Simulation summary

Formula, Case, Functional, Remark, Mean length of the bonds involved in the stretch [angstrom]
bare Ir(111), "band of the C-H stretch of CH3 bonded to C (the higher in wavenumber of 2 such; one mode per cell) at the reacting site after the step Pt(MeCp)Me3 → Pt(MeCp)Me2* + Me*, 1.0 nm² cell", rev-vdW-DF2, "other bonds also changed, which the equation doesn't show; the product may have lower forms", 1.102